First-principles data

Q: What does r2SCAN+rVV10 give for a Si dangling bond (three O back bonds) near the SiO2/Si(001) interface (model 3) (3.6 Å into the amorphous SiO2 from interface 2, total charge 0, reaction: Si-H + NH3 → Si-NH2 + H2) (remark: one path at one site in one model; the reactants have a lower arrangement; not checked against measurements)?
A: The E_TS − E_IS is 1.39 eV.

Q: What does r²SCAN give for a near-interface N dangling bond back-bonded to two Si and one Al for Si3N4 on polar Al0.25Ga0.75N faces (1.2 Å into the amorphous Si3N4 from interface 1, the metal face, (0001), of Al0.25Ga0.75N against Si3N4, total charge 0, reaction: N-H → bare N + H on a nearby anion) (remark: one path at one site in one model; not checked against measurements)?
A: The E_TS − E_IS is 0.70 eV, the backward barrier is 0.76 eV and the ΔE = E_final − E_initial is -0.05 eV.